M08-SO run on GaBAs2 (space group R3m), at a pressure of 2.5 GPa finished: calculated band gap Eg = 2.79 eV
WC run on LiMn2IO6 (space group R3) finished: calculated band gap Eg = 0.81 eV
HSE run on ZrRuSi2 (space group R-3m), in the ZrCoSi2 lattice finished: calculated band gap Eg = 0.00 eV
evGW0@PBEsol run on AlGeO3 (space group P-31m) finished: calculated band gap Eg = 6.21 eV
M11 run on BaCaCdAs2 (space group Cmc21), on the lattice of BaCaCdSb2 finished: calculated band gap Eg = 4.92 eV
mBEEF run on Ba2TeSe2S (space group P1) (remark: doubtful: the k-mesh, or the interpolation on it, may be too coarse) finished: calculated band gap Eg = 0.23 eV
HSEsol run on Al4Sb3As (space group R-3m) finished: calculated band gap Eg = 0.00 eV
HSE03 run on Hf2PtSe3STe2 (space group Cm) finished: calculated band gap Eg = 0.55 eV
r²SCAN run on BeZnSi2Sb4 (space group I-4) finished: calculated band gap Eg = 0.77 eV
HSE run on Si2Se3O (space group C2) finished: calculated band gap Eg = 3.50 eV
HSE run on BaCdOSe (space group P63mc) finished: calculated band gap Eg = 2.63 eV
HISS+SOC run on BeHgS2 (space group I-42d) finished: calculated band gap Eg = 2.94 eV
LDA run on ordered Sc0.5In0.5N (space group P4/nmm) finished: calculated band gap Eg = 0.37 eV
HSE run on AgSc4AlSe8 (space group P-42m) finished: calculated band gap Eg = 2.58 eV
r²SCAN run on SrMg2Bi2 (space group I4/mmm), +2% equibiaxial strain in (001) finished: calculated band gap Eg = 0.29 eV
HSE run on CdInGaSe2Te2 (space group C2), uniaxially strained by +2.4% along [001] finished: calculated band gap Eg = 1.75 eV